First-principles data

| Crystal | Space group | Method | Remark | Result |
|---|---|---|---|---|
| AuSeO3 | P-1 | r2SCAN+rVV10 | - | mean Au on-site force constant 331 N/m; mean Se on-site force constant 485 N/m; mean O on-site force constant 249 N/m |
| ZnGaAlTeSe3 | P1 | r2SCAN and r2SCAN+rVV10 | signs depend on the cell's orientation | ionic contribution to the Pockels coefficient r63 -0.25 pm/V; ionic contribution to the Pockels coefficient r41 -0.20 pm/V; ionic contribution to the Pockels coefficient r52 -0.21 pm/V; ionic contribution to the Pockels coefficient r11 -0.28 pm/V; ionic contribution to the Pockels coefficient r23 -0.22 pm/V; ionic contribution to the Pockels coefficient r53 -0.20 pm/V |